Cd3Hg2Se5 (I-4m2), +2% uniaxial strain along [100] by BLYP → energy relative to the unstrained cell 1.497 meV/atom, uniaxial stress, positive in tension 0.758 GPa
SnHfS4 (P-3m1), (0001)-plane biaxial strain: +1% by DFT (LDA) → energy relative to the unstrained cell 2.046 meV/atom, mean in-plane stress, positive in tension 1.627 GPa
zinc-blende CdS (F-43m), +1% uniaxial strain along [001] by Stillinger-Weber (force field) → energy relative to the unstrained cell 0.685 meV/atom, uniaxial stress, positive in tension 0.885 GPa
phi-AgIn2 (I4/mcm), -4.5% biaxial strain in the (110) plane by DFT-r2SCAN (remark: doubtful) → energy relative to the unstrained cell 17.33 meV/atom
half-Heusler SnIrNb, +1.6% equibiaxial strain in (001), other strain components zero by DFT-PBEsol → energy relative to the unstrained cell 11.61 meV/atom, mean in-plane stress, positive in tension 6.300 GPa
stannite HgCu2GeS4, -1.5% uniaxial deformation along [110] by MACE-MPA-0 (machine-learned potential) → energy relative to the unstrained cell 1.042 meV/atom, uniaxial stress, positive in tension -1.077 GPa
SnIn2ZnO6 (R3), -2.4% uniaxial deformation along [0001] by DFT-r2SCAN → energy relative to the unstrained cell 3.758 meV/atom, uniaxial stress, positive in tension -4.138 GPa
AlZnScO4 (R3m), -3.6% uniaxial deformation along [0001] by DFT (LDA) → energy relative to the unstrained cell 10.32 meV/atom, uniaxial stress, positive in tension -8.502 GPa
Al2Ga3P3Sb2 (Imm2), (001)-plane biaxial strain: -1% by PET-OMat-S (machine-learned potential) → energy relative to the unstrained cell 1.442 meV/atom, mean in-plane stress, positive in tension -0.997 GPa
Zn4HgSTe4 (R3m), -0.5% uniaxial deformation along [1-100] by Stillinger-Weber (force field) → energy relative to the unstrained cell 0.126 meV/atom, uniaxial stress, positive in tension -0.280 GPa
carbon (Fd-3m), (110)-plane biaxial strain: -2.4% by DFT-r2SCAN → energy relative to the unstrained cell 27.64 meV/atom, mean in-plane stress, positive in tension -33.51 GPa
potassium bisulfide (P2_1/m), (001)-plane biaxial strain: +2.4% by r2SCAN+D3(BJ) → energy relative to the unstrained cell 3.409 meV/atom, mean in-plane stress, positive in tension 0.946 GPa
Ge8SiC (Imm2), (001)-plane biaxial strain: -3.6% by DFT-HSE06 → energy relative to the unstrained cell 29.57 meV/atom, mean in-plane stress, positive in tension -6.865 GPa
indium sesquioxide (Pbcn), (001)-plane biaxial strain: +4.5% by r2SCAN+D3(BJ)-ATM → energy relative to the unstrained cell 43.94 meV/atom, mean in-plane stress, positive in tension 12.06 GPa
4H-zinc(II) sulfide, -1.2% uniaxial deformation along [11-20] by PET-OMat-S (machine-learned potential) → energy relative to the unstrained cell 0.837 meV/atom, uniaxial stress, positive in tension -1.124 GPa
CdBeO2 (I-42d), -1% uniaxial deformation along [100] by DFT-r2SCAN → energy relative to the unstrained cell 0.459 meV/atom, uniaxial stress, positive in tension -1.360 GPa
SnFeRuZr (F-43m), +2.4% uniaxial deformation along [110] by r2SCAN+rVV10 → energy relative to the unstrained cell 7.835 meV/atom, uniaxial stress, positive in tension 6.583 GPa
ZnHg2Cd2S5 (R3m), (0001)-plane biaxial strain: +1.5% by r2SCAN+D4 → energy relative to the unstrained cell 3.206 meV/atom, mean in-plane stress, positive in tension 1.412 GPa
2H-WS2 (P63/mmc), +1.5% uniaxial strain along [11-20] by DFT (LDA) → energy relative to the unstrained cell 2.763 meV/atom, uniaxial stress, positive in tension 3.542 GPa
MgLa2SnO6 (R-3), +2.4% uniaxial strain along [0001] by r2SCAN+D3(BJ)-ATM → energy relative to the unstrained cell 4.881 meV/atom, uniaxial stress, positive in tension 5.011 GPa
CdSr2O3 (Imm2), (001)-plane biaxial strain: +0.8% by SevenNet-l3i5 (machine-learned potential) → energy relative to the unstrained cell 1.085 meV/atom, mean in-plane stress, positive in tension 1.305 GPa
Al2Ga3AsSb4 (R3m), -1.6% uniaxial deformation along [0001] by DFT-r2SCAN → energy relative to the unstrained cell 2.371 meV/atom, uniaxial stress, positive in tension -1.697 GPa
In7P2As3Sb2 (R3m), -0.75% uniaxial deformation along [1-100] by PET-OMat-S (machine-learned potential) → energy relative to the unstrained cell 0.344 meV/atom, uniaxial stress, positive in tension -0.460 GPa
hexagonal-diamond Ge (P63/mmc), -1.2% biaxial strain in the (11-20) plane by DFT-r2SCAN → energy relative to the unstrained cell 3.650 meV/atom, mean in-plane stress, positive in tension -2.146 GPa
AlBN2 (Cm), +1% equibiaxial strain in (010), other strain components zero by rev-vdW-DF2 → energy relative to the unstrained cell 2.610 meV/atom, mean in-plane stress, positive in tension 4.856 GPa
Tl2Li3Br5 (C2/m), +1% equibiaxial strain in (001), other strain components zero by optB88-vdW → energy relative to the unstrained cell 0.876 meV/atom, mean in-plane stress, positive in tension 0.491 GPa
fluorite-type SrCl2 (Fm-3m), +1.2% biaxial strain in the (111) plane by DFT-r2SCAN → energy relative to the unstrained cell 0.862 meV/atom, mean in-plane stress, positive in tension 0.527 GPa
Al3In3NP5 (P3m1), +1% uniaxial deformation along [1-100] by DFT-PBEsol → energy relative to the unstrained cell 0.592 meV/atom, uniaxial stress, positive in tension 0.975 GPa
Al2GaP3 (Imm2), (001)-plane biaxial strain: +1% by PET-MAD-S 1.6 (machine-learned potential) → energy relative to the unstrained cell 1.567 meV/atom, mean in-plane stress, positive in tension 1.214 GPa
Zr2HfS2Se4 (P3m1), (0001)-plane biaxial strain: -0.75% by r2SCAN+D3(BJ) → energy relative to the unstrained cell 1.309 meV/atom, mean in-plane stress, positive in tension -1.162 GPa
Al3InSb4 (Pmm2), uniaxially strained by +1.6% along [100], zero transverse strain by vdW-DF2 → energy relative to the unstrained cell 1.749 meV/atom, uniaxial stress, positive in tension 0.995 GPa
HgSnS2 (P3m1), +1.5% uniaxial deformation along [11-20] by DFT-r2SCAN → energy relative to the unstrained cell 1.340 meV/atom, uniaxial stress, positive in tension 1.076 GPa